DFT results

We ran r2SCAN on Ta4N5 in #87 and found that its ΔEf is -1.27 eV atom⁻¹.
When Sc11Te16 in P2/m is calculated with r2SCAN+rVV10, the ΔEf is -1.44 eV atom⁻¹.